First-principles data

amorphous WO3 network, reaction W-O + H2S → W-SH + H-O of one molecule with one W-O bond, at one 1.7 Å bond picked for a low transition state, with the attacked W bonded to 4 O, and the leaving O to 1 W | rev-vdW-DF2 on r2SCAN+rVV10 geometries (remark: barely checked against measurements; a learned potential made the glass; other bonds change too; its cells are open ones, with large voids; probably about 0.2 eV too low, to judge by coupled cluster on molecules; the search is unsure in glasses with a metal; the attacked bond doesn't fully break) | barrier height ΔE‡ relative to the infinitely separated molecule and glass -0.21 eV